Formula  Symmetry  System  Theory  Remark  E_form [eV]
MoP  P3m1  neutral P-on-Mo antisite, 36-atom cell, P-rich  PBE  -  2.18
monoclinic ZrTiSi4  P2/c, monoclinic  neutral V_Si defect (next to 5 Si, 1 Ti and 4 Zr), supercell size: 36 atoms, reference: pure elements  PBEsol  -  2.59
BaSe3  P-421m  neutral Se vacancy (6-fold site), 32-atom cell, Se-rich  optB88-vdW  -  0.94
TaSiC2  P3m1  neutral C vacancy (site 2 of 6), 36-atom cell, from the pure elements  PBE  doubtful: it includes the strain energy of another functional's geometry  0.46
CuAu-ordered copper indium selenide  -  neutral Cu_i defect, supercell size: 32 atoms, reference: pure elements  MACE-MPA-0 (machine-learned potential)  -  1.14
η2-AlCu  -  neutral V_Al defect (next to 6 Al and 6 Cu), Cu-rich case, periodic cell with 30 atoms  r2SCAN  -  0.74
hexagonal WMoSe2Te2  P-6m2, hexagonal  neutral W_Mo defect, supercell size: 24 atoms, reference: pure elements  rev-vdW-DF2  -  0.61
monoclinic GeSnO4  P21/c, monoclinic  neutral V_Ge defect, supercell size: 36 atoms, reference: pure elements  MACE-MPA-0 (machine-learned potential)  -  10.79
tetragonal LaCu2Ge2  I4/mmm, tetragonal  neutral V_Ge defect, supercell size: 25 atoms, reference: pure elements  WC  doubtful: it includes the strain energy of another functional's geometry  2.28
Hf5Nb3N8  P2/m  neutral Nb-on-Hf antisite (site 2 of 3), 32-atom cell, from the pure elements  PET-OMat-S (machine-learned potential)  -  1.53
monoclinic InAlO3  C2/m, monoclinic  neutral In_Al defect, supercell size: 30 atoms, reference: pure elements  SevenNet-0 (machine-learned potential)  -  4.19
monoclinic yttrium orthoniobate  P21, monoclinic  neutral Y_i defect, supercell size: 24 atoms, reference: pure elements  r2SCAN  doubtful: it includes the strain energy of another functional's geometry  1.99
corundum-type chromium sesquioxide  -  neutral O_i defect, Cr-rich case, periodic cell with 40 atoms  PW91  doubtful: it includes the strain energy of another functional's geometry  6.83
ZnSnBi2  R3m  neutral Bi vacancy (next to 3 Sn and 1 Zn), 28-atom cell, from the pure elements  PET-OMat-S (machine-learned potential)  -  1.12
hexagonal tin monocarbide  P63mc, hexagonal  neutral Sn_C defect (site 1 of 3), Sn-rich case, periodic cell with 36 atoms  rVV10  doubtful: it includes the strain energy of another functional's geometry  5.48
InGaS2  -  neutral V_Ga defect in a sheet, supercell size: 36 atoms, reference: pure elements  MACE-MPA-0 (machine-learned potential)  -  2.14
rhombohedral chromic sulfide  R-3, rhombohedral  neutral V_Cr defect (site 3 of 3), Cr-rich case, periodic cell with 30 atoms  PBEsol  -  3.01
hexagonal BiCu  P63/mmc, hexagonal  neutral Cu_Bi defect, Bi-rich case, periodic cell with 32 atoms  r2SCAN+rVV10  doubtful  0.65
trigonal elemental selenium  P3121, trigonal  neutral Li_i defect, in-plane strain: -1% biaxial, plane: (0001), cell size: 27 atoms, μi = μi(pure element)  SevenNet-l3i5+D3(BJ) (machine-learned potential)  -  -1.37
orthorhombic Y2PF3  Cmmm, orthorhombic  neutral V_F defect (site 1 of 2), supercell size: 24 atoms, reference: pure elements  vdW-DF2  doubtful: it includes the strain energy of another functional's geometry  6.44
HfZr2N3  P-3m1  neutral N interstitial, 24-atom cell, from the pure elements  PET-OMAD-S (machine-learned potential)  -  3.31
In4SbP3  P-43m  neutral P-on-Sb antisite, 32-atom cell, from the pure elements  SevenNet-0 (machine-learned potential)  -  -0.44
trigonal TaNbVN3  P3m1, trigonal  neutral Vac_Ta defect, supercell size: 24 atoms, reference: pure elements  optB88-vdW  doubtful: it includes the strain energy of another functional's geometry  3.73
rhombohedral GaBSb2  R3m, rhombohedral  neutral V_Sb defect (next to 3 B and 1 Ga), supercell size: 28 atoms, reference: pure elements  r2SCAN  doubtful  1.11
trigonal SnSi2Ge3  P3m1, trigonal  neutral V_Sn defect (site 1 of 2), supercell size: 36 atoms, reference: pure elements  SevenNet-l3i5 (machine-learned potential)  -  1.17
cubic Fe3Ag  Pm-3m, cubic  neutral V_Ag defect, Fe-rich case, periodic cell with 32 atoms  MACE-MPA-0 (machine-learned potential)  -  2.51
orthorhombic PtCu5  Cmmm, orthorhombic  neutral V_Pt defect, Pt-rich case, periodic cell with 36 atoms  PET-OMat-S (machine-learned potential)  -  1.67
trigonal GaAl2Sb3  P3m1, trigonal  neutral V_Al defect (site 3 of 4), supercell size: 36 atoms, reference: pure elements  MACE-MPA-0 (machine-learned potential)  -  1.71
trigonal TiSnS3Se  P3m1, trigonal  neutral V_Se defect, supercell size: 24 atoms, reference: pure elements  PET-OMat-S (machine-learned potential)  doubtful: it includes the strain energy of another functional's geometry  1.80
monoclinic WMo3Se3Te5  Pm, monoclinic  neutral V_Te defect (site 3 of 5), supercell size: 24 atoms, reference: pure elements  PBE+D3(BJ)  -  2.87
rhombohedral Zr2Ti2CN3  R3m, rhombohedral  neutral V_N defect (next to 3 Ti and 3 Zr), supercell size: 32 atoms, reference: pure elements  PBEsol  -  3.03
SnSi5C6  P3m1  neutral C vacancy (site 3 of 6), 48-atom cell, from the pure elements  LDA  doubtful: it includes the strain energy of another functional's geometry  -0.04